DFT results

| Compound | Symmetry | Case | Method | Surface energy σ [J m⁻²] |
|---|---|---|---|---|
| SrCaSbI | P4/mmm | (110) surface plane, 13.2 Å film | PET-MAD-S 1.6+D3(BJ) (machine-learned potential) | 0.4 |